* BaMg3In2 (C2/m): r2SCAN meta-GGA shear modulus 16.4 GPa, Young's modulus 42.5 GPa, Poisson ratio 0.30, density 4.18 g/cm³, hydrostatic bulk modulus 35.2 GPa, universal anisotropy index 2.4
* Ta₃ScMg₂N₆ (No. 12): r2SCAN meta-GGA absorption of a small sphere in water (400 to 700 nm) 27 μm²/μm³, absorption of a small sphere in water (700 to 1350 nm) 8.4 μm²/μm³
* Zn₉Ir₂Ca (No. 141): r2SCAN meta-GGA states at the Fermi level per eV per atom of its element (Ca 3d) 0.42, states at the Fermi level per eV per atom of its element (Ir 5d) 0.51, states at the Fermi level per eV per atom of its element (Zn 3d) 0.010
* Ba2PdAl4Si3 (P-4m2): r2SCAN meta-GGA states at the Fermi level per eV per atom of its element (Ba 5d) 0.37, states at the Fermi level per eV per atom of its element (Pd 4d) 0.13, states at the Fermi level per eV per atom of its element (Al 3p) 0.20, states at the Fermi level per eV per atom of its element (Si 3p) 0.12
* GaSc₆As₂Se₃ (No. 12): r2SCAN meta-GGA electrons per atom (filled shells, As 4s) 1.6, band centre from the Fermi level (filled shells, As 4s) -11.49 eV, electrons per atom (filled shells, As 4p) 4.1, band centre from the Fermi level (filled shells, As 4p) -3.33 eV, electrons per atom (filled shells, Se 4p) 4.8, band centre from the Fermi level (filled shells, Se 4p) -4.68 eV
* RuMn₂Hf₃ (No. 65): r2SCAN meta-GGA elastic constant (C44) 70.4 GPa, elastic constant (C55) 74.4 GPa, elastic constant (C66) 73.4 GPa
* PuInK₂F₈ (No. 119): r2SCAN meta-GGA nearest neighbours (In–F) 2.24 Å, nearest neighbours (Pu–F) 2.40 Å, nearest neighbours (K–F) 2.59 Å
* FeMnSi₂ (No. 4): r2SCAN meta-GGA elastic constant (C44) 110 GPa, elastic constant (C55) 110 GPa, elastic constant (C66) 115 GPa, elastic constant (C15) 5.0 GPa, elastic constant (C25) 9.5 GPa, elastic constant (C35) -1.7 GPa
* C22H18Cl2N2Pd (P-1): r²SCAN+rVV10 shifted to the HSE06 gap refractive index at long wavelengths 1.88, electronic permittivity 3.54, refractive index at 589 nm 1.94, birefringence at long wavelengths 0.362, birefringence at 589 nm 0.413, Abbe number 20
* Cu₂LaCaO₅ (No. 123): r2SCAN meta-GGA volume 11.5 Å³ per atom
* Al₃Mn₄Zr₂C₃ (No. 15): r2SCAN meta-GGA log moment slope with log volume 1.86, hydrostatic bulk modulus 135 GPa
* YAuS2 (R-3m): r²SCAN+rVV10 electron effective mass 0.61 electron masses
* BaPt2S4 (P21/m): r2SCAN meta-GGA electron effective mass 0.99 electron masses
* CuNiScSi₂ (No. 119): r2SCAN meta-GGA formation energy -0.66 eV per atom
* C₄H₁₆Cl₄CuN₂O₂ (No. 15): r²SCAN+rVV10 field gradient Vzz (N) -2.47 ×10²¹ V/m², field gradient's asymmetry (N) 0.78, quadrupole coupling size (N) 1.22 MHz, highest NQR line (N) 1.15 MHz, field gradient Vzz (Cu) -14.9 ×10²¹ V/m², field gradient's asymmetry (Cu) 0.05
* MnBaS₃ (No. 15): r2SCAN meta-GGA largest spin moment within a sphere 2.91 μB, best other order less best altermagnet -7.9 meV per magnetic atom
* RhPtO₂ (No. 166): r2SCAN meta-GGA elastic constant (C11) 273 GPa, elastic constant (C12) 153 GPa, elastic constant (C13) 188 GPa, elastic constant (C33) 567 GPa, elastic constant (C44) 63.9 GPa, elastic constant (C14) -13.5 GPa
* Cr₃Tl₂O₁₂ (No. 60): r2SCAN meta-GGA field gradient Vzz (Tl) -4.71 ×10²¹ V/m², field gradient's asymmetry (Tl) 0.51
* Sc6As2TeS3 (C2/m): r2SCAN meta-GGA wavelength (dip in reflectance) 670 nm, reflectance (dip in reflectance) 26 %
* BeO₂H₂ (No. 92): r2SCAN meta-GGA electron density of states mass 0.52 m_e, effective density of conduction states at 300 K 9.5e+18 per cm³, distance to the next conduction band 3.28 eV, hole mass 7.1 m_e, hole density of states mass 18 m_e, effective density of valence states at 300 K 1.9e+21 per cm³
* Os₂NaCs₃O₉ (No. 194), 189Os Mössbauer spectrum: r2SCAN meta-GGA isomer shift against a source of ¹⁸⁹Ir (Os) -1.87 mm/s
* La(BF4)3 (P63/m): r2SCAN meta-GGA bulk modulus 20 GPa
* Sc4Bi2N (I4/mmm): r2SCAN meta-GGA calculated band gap 0.00 eV
* Ga₄PtRuSc₂ (No. 38): r2SCAN meta-GGA nearest neighbours (Ru–Ga) 2.53 Å, nearest neighbours (Pt–Ga) 2.56 Å, nearest neighbours (Sc–Ru) 2.72 Å, nearest neighbours (Sc–Pt) 2.79 Å